Computed values

freestanding (101)-oriented HfO2 thin film 8 cation layers thick, cut from the ferroelectric orthorhombic Pca2_1 phase, polar axis along c, 2 H2O adsorbed on each surface and 1 H⁺ transferred from the positive to the negative surface per 36 Å² cell / LDA on r2SCAN+rVV10 geometries (remark: not checked against measurements) / surface energy γ (mean of both faces, relative to the crystal and free H2O at 0 K) 0.1 J/m2 / E_form from bulk monoclinic P21/c and free molecular H2O at 0 K 82.1 meV per cation / total energy of the corresponding bulk phase relative to the bulk m-phase (P21/c) 48.6 meV per cation / ΔE per cell for H2O uptake by the bare film (ΔE < 0 is favorable) -9.487 eV
a free-standing (111) film of 8 cation layers cut from cubic P-43m ZrO2, bare, held to its symmetry / PBEsol on r2SCAN+rVV10 geometries (remark: not checked against measurements; keeps its phase only while its symmetry is held) / surface energy γ (mean of both faces) 1.1 J/m2 / energy with respect to the bulk monoclinic (P21/c) phase 299.4 meV per cation / magnitude of the vacuum-level step across the film 0.08 eV
freestanding (001)-oriented monoclinic Hf0.5Zr0.5O2 (P21/c) thin film with a thickness of 8 cation layers, alternating Hf and Zr planes, in-plane lattice parameters relaxed, as-cut areas used, clean surfaces / r2SCAN+rVV10 (remark: not checked against measurements) / surface energy γ (mean of both faces) 1.8 J/m2 / energy with respect to the bulk monoclinic (P21/c) phase 369.7 meV per cation / total energy of the corresponding bulk phase relative to the bulk m-phase (P21/c) 0.4 meV per cation / magnitude of the vacuum-level step across the film 0.18 eV